| crystal | space group | functional | remark | result |
|---|---|---|---|---|
| monoclinic ordered CuTe₀.₅S₁.₅ | Cc | r²SCAN | signs depend on the cell's orientation | Pockels tensor component r33 (electronic part) 0.20 pm/V; Pockels tensor component r11 (electronic part) -4.60 pm/V; Pockels tensor component r62 (electronic part) 1.74 pm/V; Pockels tensor component r42 (electronic part) 1.34 pm/V; Pockels tensor component r31 (electronic part) -1.30 pm/V; Pockels tensor component r21 (electronic part) 1.79 pm/V |
| orthorhombic indium tantalate | Pnc2 | r²SCAN | signs depend on the cell's orientation | Pockels tensor component r33 (electronic part) 0.49 pm/V; Pockels tensor component r42 (electronic part) 0.36 pm/V; Pockels tensor component r13 (electronic part) 0.29 pm/V; Pockels tensor component r23 (electronic part) 0.34 pm/V; Pockels tensor component r51 (electronic part) 0.32 pm/V |
| tetragonal CaAu₂F₈ | I422 | r²SCAN | signs depend on the cell's orientation | Pockels tensor component r41 (electronic part) 0.00 pm/V |
| triclinic BaAl₂GeS₆ | P1 | r²SCAN | signs depend on the cell's orientation | Pockels tensor component r33 (electronic part) 0.72 pm/V; Pockels tensor component r22 (electronic part) 1.25 pm/V; Pockels tensor component r11 (electronic part) 1.74 pm/V; Pockels tensor component r43 (electronic part) -1.30 pm/V; Pockels tensor component r21 (electronic part) -0.93 pm/V; Pockels tensor component r62 (electronic part) -0.94 pm/V |